Computed values

compound  symmetry  functional  cell volume per atom [Å³/atom]
SnSiAs₂  I4̄2d  DFT (r2SCAN)  24.3